crystal  case  theory  remark  isotropic hyperfine coupling constant of ¹⁰⁷Ag [MHz]  silver-107 anisotropic hyperfine interaction parameter b (with A∥ = a + 2b) [MHz]
4H-SiC  Ag_{i}, 4H polytype, charge 0, spin 1/2, about Cs symmetry, nucleus: Ag with 5 C at 2.00 to 2.44 Å and 5 Si at 2.15 to 2.46 Å, part of the defect, 2.15 Å from the atom with the most spin  PBEsol on HSE06 geometries  transition-metal guests' couplings missed their lab check; this charge is never the stable one  6.02  -3.77